Calculated properties

Q: What does ωB97M-V/SMD//B3LYP-D4 with no outer waters give for aqueous [Au(NH3)3(H2O)]³⁺ (square planar, singlet)?
A: The highest occupied molecular orbital (HOMO) energy is -13.596 eV, the LUMO energy level (E_LUMO, potentially a diffuse state) is -1.971 eV, the ΔE_solv (continuum model) is -2001.7 kJ mol⁻¹ and the electric dipole moment with respect to the center of mass is 2.77 D.

Q: What does ωB97M-V/SMD//B3LYP-D4 with no outer waters give for the water-solvated [NbO(H₃SiO₄)(OH)₂(H₂O)₂] complex (distorted octahedral, singlet, ligand bound by 1 O, protonated at O ×3; ligand, in any protonation state: silicate)?
A: The highest occupied molecular orbital (HOMO) energy is -10.960 eV, the LUMO energy level (E_LUMO, potentially a diffuse state) is 0.528 eV, the ΔE_solv (continuum model) is -171.5 kJ mol⁻¹ and the dipole moment is 14.99 D.

Q: What does ωB97M-V/SMD//B3LYP-D4 with no outer waters give for [CeF₅(OH)]³⁻ dissolved in water (octahedral structure, 2S + 1 = 2)?
A: The highest occupied molecular orbital (HOMO) energy is -6.746 eV, the LUMO energy level (E_LUMO, potentially a diffuse state) is 0.750 eV, the ΔE_solv (continuum model) is -1765.4 kJ mol⁻¹ and the electric dipole moment with respect to the center of mass is 1.66 D.

Q: What does ωB97M-V/SMD//B3LYP-D4 with no outer waters give for [Zn(C₂H₃N₃)(H₂O)₅]2+ in water (octahedral, singlet, ligand bound by 1 ring N, protonated at ring N; ligand, in any protonation state: 1,2,3-triazole)?
A: The highest occupied molecular orbital (HOMO) energy is -10.393 eV, the LUMO energy level (E_LUMO, potentially a diffuse state) is 0.388 eV, the ΔE_solv (continuum model) is -819.8 kJ mol⁻¹ and the electric dipole moment with respect to the center of mass is 4.11 D.

Task: estimate the ωB97M-V/SMD//B3LYP-D4 with no outer waters result for [GeCl(H₂O)₂]⁺ in aqueous solution (TPY-3 geometry, singlet spin state).
Answer: highest occupied molecular orbital (HOMO) energy -10.334 eV, LUMO energy level (E_LUMO, potentially a diffuse state) 0.589 eV, ΔE_solv (continuum model) -347.0 kJ mol⁻¹ and electric dipole moment with respect to the center of mass 11.30 D

Q: What does ωB97M-V/SMD//B3LYP-D4 with no outer waters give for [VF₂(H₂O)₄]⁺ in aqueous solution (geometry: octahedral, multiplicity: 3)?
A: The highest occupied molecular orbital (HOMO) energy is -9.709 eV, the LUMO energy level (E_LUMO, potentially a diffuse state) is 0.011 eV, the ΔE_solv (continuum model) is -381.3 kJ mol⁻¹ and the electric dipole moment with respect to the center of mass is 11.58 D.

Q: What does ωB97M-V/SMD//B3LYP-D4 with no outer waters give for aqueous [Ru(HSO4)(H2O)5]²⁺ (octahedral, doublet, ligand bound by 1 sulfuryl O, protonated at sulfuryl O; ligand, in any protonation state: sulfate)?
A: The highest occupied molecular orbital (HOMO) energy is -10.554 eV, the LUMO energy level (E_LUMO, potentially a diffuse state) is -1.809 eV, the ΔE_solv (continuum model) is -1143.7 kJ mol⁻¹ and the electric dipole moment with respect to the center of mass is 27.76 D.

Q: What does ωB97M-V/SMD//B3LYP-D4 with no outer waters give for the water-solvated [Sb(NH₃)(OH)₃] complex (seesaw geometry, singlet state)?
A: The highest occupied molecular orbital (HOMO) energy is -9.160 eV, the LUMO energy level (E_LUMO, potentially a diffuse state) is 0.956 eV, the ΔE_solv (continuum model) is -93.2 kJ mol⁻¹ and the dipole moment is 6.67 D.

Q: What does ωB97M-V/SMD//B3LYP-D4 with no outer waters give for aqueous [Fe(C2H4N4)(OH)(H2O)4]²⁺ (octahedral, sextet, ligand bound by 1 ring N, protonated at ring N; ligand, in any protonation state: 3-amino-1,2,4-triazole)?
A: The highest occupied molecular orbital (HOMO) energy is -9.230 eV, the LUMO energy level (E_LUMO, potentially a diffuse state) is -1.493 eV, the ΔE_solv (continuum model) is -815.4 kJ mol⁻¹ and the electric dipole moment with respect to the center of mass is 2.85 D.

Q: What does ωB97M-V/SMD//B3LYP-D4 with no outer waters give for the aqueous species Au(SO₃)(H₂O)⁻ (linear, singlet, ligand bound by 1 S; ligand, in any protonation state: sulfite)?
A: The highest occupied molecular orbital (HOMO) energy is -8.657 eV, the LUMO energy level (E_LUMO, potentially a diffuse state) is 0.705 eV, the ΔE_solv (continuum model) is -402.9 kJ mol⁻¹ and the electric dipole moment with respect to the center of mass is 21.91 D.

Q: What does ωB97M-V/SMD//B3LYP-D4 with no outer waters give for the [Au(NH₃)₂(H₂O)₂]³⁺ complex in water (sq. planar, 2S + 1 = 1)?
A: The highest occupied molecular orbital (HOMO) energy is -13.725 eV, the LUMO energy level (E_LUMO, potentially a diffuse state) is -2.343 eV, the ΔE_solv (continuum model) is -2051.9 kJ mol⁻¹ and the electric dipole moment with respect to the center of mass is 0.81 D.

Task: estimate the ωB97M-V/SMD//B3LYP-D4 with no outer waters result for the aqueous species CdCl₃(H₂O)₃⁻ (six-coordinate, distorted octahedral, singlet spin state).
Answer: highest occupied molecular orbital (HOMO) energy -9.582 eV, LUMO energy level (E_LUMO, potentially a diffuse state) 0.578 eV, ΔE_solv (continuum model) -270.3 kJ mol⁻¹ and electric dipole moment with respect to the center of mass 9.46 D

Q: What does ωB97M-V/SMD//B3LYP-D4 with no outer waters give for the water-solvated [MoO₂(C₇H₅O₃)(OH)(H₂O)] complex (distorted octahedral, singlet, ligand bound by 1 carboxyl O and 1 phenolic O, protonated at carboxyl O; ligand, in any protonation state: salicylate)?
A: The highest occupied molecular orbital (HOMO) energy is -8.825 eV, the LUMO energy level (E_LUMO, potentially a diffuse state) is -0.125 eV, the ΔE_solv (continuum model) is -121.8 kJ mol⁻¹ and the dipole moment is 13.95 D.

Task: estimate the ωB97M-V/SMD//B3LYP-D4 with no outer waters result for the [Ru(C₇H₆N₂)(H₂O)₅]³⁺ complex in water (octahedral, doublet, ligand bound by 1 ring N, protonated at ring N; ligand, in any protonation state: benzimidazole).
Answer: highest occupied molecular orbital (HOMO) energy -9.188 eV, LUMO energy level (E_LUMO, potentially a diffuse state) -1.911 eV, ΔE_solv (continuum model) -1750.3 kJ mol⁻¹ and electric dipole moment with respect to the center of mass 19.10 D

Task: estimate the ωB97M-V/SMD//B3LYP-D4 with no outer waters result for C₄H₄O₄²⁻ in aqueous solution (singlet; ligand, in any protonation state: succinate).
Answer: highest occupied molecular orbital (HOMO) energy -9.354 eV, LUMO energy level (E_LUMO, potentially a diffuse state) 1.169 eV, ΔE_solv (continuum model) -891.3 kJ mol⁻¹ and electric dipole moment with respect to the center of mass 8.32 D

Q: What does ωB97M-V/SMD//B3LYP-D4 with no outer waters give for aqueous F⁻ (singlet)?
A: The highest occupied molecular orbital (HOMO) energy is -10.196 eV, the LUMO energy level (E_LUMO, potentially a diffuse state) is 3.901 eV and the ΔE_solv (continuum model) is -358.7 kJ mol⁻¹.

Task: estimate the ωB97M-V/SMD//B3LYP-D4 with no outer waters result for [Zn(C₇H₅O₂)(H₂O)₅]⁺ in aqueous solution (octahedral, singlet, ligand bound by 1 carboxyl O; ligand, in any protonation state: benzoate).
Answer: highest occupied molecular orbital (HOMO) energy -9.504 eV, LUMO energy level (E_LUMO, potentially a diffuse state) 0.384 eV, ΔE_solv (continuum model) -349.3 kJ mol⁻¹ and electric dipole moment with respect to the center of mass 18.63 D

Q: What does ωB97M-V/SMD//B3LYP-D4 with no outer waters give for [Fe(OH)₄]²⁻(aq) (tetrahedral, quintet)?
A: The highest occupied molecular orbital (HOMO) energy is -6.784 eV, the LUMO energy level (E_LUMO, potentially a diffuse state) is 0.907 eV, the ΔE_solv (continuum model) is -957.5 kJ mol⁻¹ and the electric dipole moment with respect to the center of mass is 3.61 D.

Task: estimate the ωB97M-V/SMD//B3LYP-D4 with no outer waters result for [Zn(NH₂OH)(H₂O)₅]2+ in water (octahedral, singlet, ligand bound by 1 amine N, protonated at O on N; ligand, in any protonation state: hydroxylamine) (remark: a structure keeps a stray imaginary mode).
Answer: highest occupied molecular orbital (HOMO) energy -11.294 eV, LUMO energy level (E_LUMO, potentially a diffuse state) 0.426 eV, ΔE_solv (continuum model) -867.9 kJ mol⁻¹ and electric dipole moment with respect to the center of mass 1.39 D

Task: estimate the ωB97M-V/SMD//B3LYP-D4 with no outer waters result for the [Mo(NH₂OH)(H₂O)₅]³⁺ complex in water (octahedral, quartet, ligand bound by 1 O on N, protonated at amine N; ligand, in any protonation state: hydroxylamine).
Answer: highest occupied molecular orbital (HOMO) energy -9.138 eV, LUMO energy level (E_LUMO, potentially a diffuse state) 0.237 eV, ΔE_solv (continuum model) -1865.0 kJ mol⁻¹ and electric dipole moment with respect to the center of mass 6.99 D

Task: estimate the ωB97M-V/SMD//B3LYP-D4 with no outer waters result for aqueous C3H8NO2⁺ (singlet, protonated at amine N and carboxyl O; ligand, in any protonation state: L-alaninate).
Answer: highest occupied molecular orbital (HOMO) energy -11.170 eV, LUMO energy level (E_LUMO, potentially a diffuse state) 0.853 eV, ΔE_solv (continuum model) -316.4 kJ mol⁻¹ and electric dipole moment with respect to the center of mass 7.42 D

Task: estimate the ωB97M-V/SMD//B3LYP-D4 with no outer waters result for [Ga(C₂H₃N₃)(OH)(H₂O)₄]2+ in water (octahedral, singlet, ligand bound by 1 ring N, protonated at ring N; ligand, in any protonation state: 1,2,3-triazole).
Answer: highest occupied molecular orbital (HOMO) energy -10.598 eV, LUMO energy level (E_LUMO, potentially a diffuse state) 0.286 eV, ΔE_solv (continuum model) -879.5 kJ mol⁻¹ and electric dipole moment with respect to the center of mass 7.99 D

Q: What does ωB97M-V/SMD//B3LYP-D4 with no outer waters give for the aqueous species Ti(C₃H₂O₄)(OH)₃(H₂O)⁻ (distorted octahedral, singlet, ligand bound by 2 carboxyl O; ligand, in any protonation state: malonate)?
A: The highest occupied molecular orbital (HOMO) energy is -9.935 eV, the LUMO energy level (E_LUMO, potentially a diffuse state) is 0.579 eV, the ΔE_solv (continuum model) is -312.9 kJ mol⁻¹ and the electric dipole moment with respect to the center of mass is 8.02 D.

Q: What does ωB97M-V/SMD//B3LYP-D4 with no outer waters give for aqueous [MnF(OH)(H2O)4] (octahedral, sextet)?
A: The highest occupied molecular orbital (HOMO) energy is -8.116 eV, the LUMO energy level (E_LUMO, potentially a diffuse state) is 0.549 eV, the ΔE_solv (continuum model) is -186.4 kJ mol⁻¹ and the dipole moment is 7.01 D.

Task: estimate the ωB97M-V/SMD//B3LYP-D4 with no outer waters result for the water-solvated [MoO₂Cl(OH)(H₂O)₂] complex (six-coordinate, distorted octahedral, singlet spin state).
Answer: highest occupied molecular orbital (HOMO) energy -10.716 eV, LUMO energy level (E_LUMO, potentially a diffuse state) -0.351 eV, ΔE_solv (continuum model) -135.0 kJ mol⁻¹ and dipole moment 12.65 D

Task: estimate the ωB97M-V/SMD//B3LYP-D4 with no outer waters result for the aqueous species Ni(C₂O₄)(OH)(H₂O)₃⁻ (octahedral, triplet, ligand bound by 2 carboxyl O; ligand, in any protonation state: oxalate).
Answer: highest occupied molecular orbital (HOMO) energy -9.022 eV, LUMO energy level (E_LUMO, potentially a diffuse state) 0.702 eV, ΔE_solv (continuum model) -406.3 kJ mol⁻¹ and electric dipole moment with respect to the center of mass 15.59 D

Q: What does ωB97M-V/SMD//B3LYP-D4 with no outer waters give for [Al(C₆H₅O₃)(H₂O)₄]2+ in water (octahedral, singlet, ligand bound by 1 carbonyl O and 1 phenolic O; ligand, in any protonation state: maltolate)?
A: The highest occupied molecular orbital (HOMO) energy is -8.873 eV, the LUMO energy level (E_LUMO, potentially a diffuse state) is 0.197 eV, the ΔE_solv (continuum model) is -858.6 kJ mol⁻¹ and the electric dipole moment with respect to the center of mass is 16.53 D.

Task: estimate the ωB97M-V/SMD//B3LYP-D4 with no outer waters result for [Hf(HO₂)₂(O₂)(OH)₂]²⁻(aq) (distorted pentagonal bipyramidal, singlet, ligand bound by 4 O and 1 OH, protonated at O and coordinated O; ligand, in any protonation state: peroxide).
Answer: highest occupied molecular orbital (HOMO) energy -8.584 eV, LUMO energy level (E_LUMO, potentially a diffuse state) 0.922 eV, ΔE_solv (continuum model) -892.4 kJ mol⁻¹ and electric dipole moment with respect to the center of mass 8.32 D

Q: What does ωB97M-V/SMD//B3LYP-D4 with no outer waters give for [ZnI(H₂O)₅]⁺ in aqueous solution (octahedral, spin multiplicity 1)?
A: The highest occupied molecular orbital (HOMO) energy is -8.876 eV, the LUMO energy level (E_LUMO, potentially a diffuse state) is 0.388 eV, the ΔE_solv (continuum model) is -348.8 kJ mol⁻¹ and the electric dipole moment with respect to the center of mass is 15.67 D.

Task: estimate the ωB97M-V/SMD//B3LYP-D4 with no outer waters result for C₅H₁₁NO₂S in an aqueous medium (singlet, protonated at amine N; ligand, in any protonation state: L-methioninate).
Answer: highest occupied molecular orbital (HOMO) energy -8.841 eV, LUMO energy level (E_LUMO, potentially a diffuse state) 0.882 eV, ΔE_solv (continuum model) -171.1 kJ mol⁻¹ and dipole moment 16.19 D

Q: What does ωB97M-V/SMD//B3LYP-D4 with no outer waters give for [Ru(C₆H₅N₃)(H₂O)₅]2+ in water (octahedral, singlet, ligand bound by 1 ring N, protonated at ring N; ligand, in any protonation state: benzotriazole)?
A: The highest occupied molecular orbital (HOMO) energy is -8.188 eV, the LUMO energy level (E_LUMO, potentially a diffuse state) is 0.204 eV, the ΔE_solv (continuum model) is -809.1 kJ mol⁻¹ and the electric dipole moment with respect to the center of mass is 8.51 D.

Q: What does ωB97M-V/SMD//B3LYP-D4 with no outer waters give for the [In(C₂H₇NO)(H₂O)₄]³⁺ complex in water (octahedral, singlet, ligand bound by 1 alcohol OH and 1 amine N, protonated at coordinated alcohol O; ligand, in any protonation state: ethanolamine)?
A: The highest occupied molecular orbital (HOMO) energy is -11.720 eV, the LUMO energy level (E_LUMO, potentially a diffuse state) is -0.147 eV, the ΔE_solv (continuum model) is -1863.6 kJ mol⁻¹ and the electric dipole moment with respect to the center of mass is 5.77 D.